Computed values

NaAlTiO4 in Pmc21, compare: mixture by BEEF-vdW against the same mixture relaxed again => E(compound) − E(competing-phase mixture) in BEEF-vdW 45 meV per atom
Ho4AlSe2 in Cmcm, compare: mixture by BEEF-vdW against the same mixture relaxed again => E(compound) − E(competing-phase mixture) in BEEF-vdW 55 meV per atom